Calculated properties

tetragonal YScN<sub>2</sub> [#123] by GW (G0W0@r2SCAN) => calculated E<sub>gap</sub> 1.08 eV
Cs3Li2UCl9 [P-3m1] by HSE06 hybrid DFT => calculated E<sub>gap</sub> 3.22 eV
monoclinic Ag<sub>3</sub>SiI<sub>2</sub>F<sub>6</sub> [#12] by r2SCAN meta-GGA => calculated E<sub>gap</sub> 0.00 eV
orthorhombic technetium tribromide (TcBr<sub>3</sub>) [#59] by HSE06 hybrid DFT => calculated E<sub>gap</sub> 1.51 eV
Ca2CuAg3 [Fmmm] by r2SCAN meta-GGA => calculated E<sub>gap</sub> 0.00 eV
orthorhombic Sr<sub>3</sub>Si<sub>5</sub> [#43] by HSE06 hybrid DFT => calculated E<sub>gap</sub> 0.00 eV
tetragonal ordered Mg<sub>0.5</sub>Cd<sub>0.5</sub>S [#122] by HSE06 hybrid DFT => calculated E<sub>gap</sub> 3.23 eV
trigonal Cu<sub>2</sub>MgO<sub>4</sub> [#156] by HSE06 hybrid DFT => calculated E<sub>gap</sub> 0.00 eV
HgBeSe2 [P-4m2] by HSE06 hybrid DFT => calculated E<sub>gap</sub> 1.44 eV
HgZn2NpO6 [P-1] by HSE06 hybrid DFT => calculated E<sub>gap</sub> 3.62 eV
Cs3RbZn2Sn2 [Pm] by r2SCAN meta-GGA => calculated E<sub>gap</sub> 0.76 eV
ThNbN3 [Cmcm] by HSE06 hybrid DFT => calculated E<sub>gap</sub> 1.95 eV
orthorhombic ZnAu<sub>2</sub>(SO<sub>4</sub>)<sub>4</sub> [#43] by HSE06 hybrid DFT => calculated E<sub>gap</sub> 3.59 eV
orthorhombic Ca<sub>4</sub>Al [#72] by r2SCAN meta-GGA => calculated E<sub>gap</sub> 0.00 eV
C18H10Cl2N2O [P-1] by HSE06 hybrid DFT => calculated E<sub>gap</sub> 3.88 eV
monoclinic Sr<sub>5</sub>La<sub>6</sub>Ta<sub>4</sub>O<sub>24</sub> [#15] by HSE06 hybrid DFT => calculated E<sub>gap</sub> 5.09 eV
monoclinic rubidium neodymium tetraphosphate (RbNdP<sub>4</sub>O<sub>12</sub>) [#15] by HSE06 hybrid DFT (remark: 4f levels left out) => calculated E<sub>gap</sub> 7.41 eV
orthorhombic ScZnGa<sub>6</sub> [#65] by r2SCAN meta-GGA => calculated E<sub>gap</sub> 0.00 eV
Sr6P3S [P21/c] by r2SCAN+rVV10 => calculated E<sub>gap</sub> 0.00 eV
SnTaV2O8 [Cmmm] by HSE06 hybrid DFT => calculated E<sub>gap</sub> 0.71 eV
tetragonal CuMg<sub>30</sub>CrO<sub>32</sub> [#123] by HSE06 hybrid DFT => calculated E<sub>gap</sub> 3.01 eV
YCu3Rh4O12 [Im-3] by HSE06 hybrid DFT => calculated E<sub>gap</sub> 1.22 eV
trigonal PaNbMoO<sub>6</sub> [#163] by r2SCAN+U => calculated E<sub>gap</sub> 0.23 eV
orthorhombic Ba<sub>2</sub>RhPdBi<sub>4</sub> [#38] by r2SCAN+rVV10 => calculated E<sub>gap</sub> 0.00 eV